DFT results

According to r2SCAN, Mg₂CoGa [P6₃/mmc, No. 194] has an elastic constant (C11) of 136 GPa, an elastic constant (C12) of 65.8 GPa, an elastic constant (C13) of 40.3 GPa, an elastic constant (C33) of 87.6 GPa and an elastic constant (C44) of 51.2 GPa.